DFT results

| compound | symmetry | case | theory | remark | vacuum work function [eV] | measured |
|---|---|---|---|---|---|---|
| La3ZnAl3Si2(10-10) surface | P-62m | 6.2 Å slab | r2SCAN+SOC | - | 2.5 | - |
| Zr6AlAs2(10-10) surface | P-62m | 6.3 Å slab | r2SCAN+D3(BJ) | - | 3.6 | - |
| IrBiO4 | - | (001) film, about 7 Å thick (on the ordered crystal's own axes), with Sb for the outermost Bi | DFT-r2SCAN | doubtful | 5.9 | - |
| vanadium(001) surface | Fd-3m | 4.6 Å slab | DFT-r2SCAN | - | 3.7 | V (Im-3m): work function 4.3 eV (bulk) |
| Hf2ZrSe4Te2 | Cm | sheet, layer count 1 | rev-vdW-DF2 | - | 5.1 | - |
| FeNiTe | - | sheet | DFT-PBEsol | - | 4.0 | - |
| platinum monoboride(11-20) surface | P-3m1 | 7.7 Å slab | r2SCAN+SOC | - | 5.2 | - |
| Nb6VPt(100) surface | I4/mmm | 9.1 Å slab | DFT-PBEsol | - | 4.5 | - |
| Sc3Pd2In3(10-10) surface | P-62m | 19.2 Å slab | optB88-vdW | - | 3.8 | - |
| FeCu2Al4(101) surface | I4/mmm | 11.5 Å slab | DFT-PBEsol | - | 4.5 | - |
| ScIn2AlN4(11-20) surface | R3m | 4.7 Å slab | vdW-DF3-opt2 | - | 4.6 | - |
| Sc2InS | - | (11-20) film, about 9 Å thick (on the ordered crystal's own axes), with Se for the outermost S | HSEsol | - | 3.0 | - |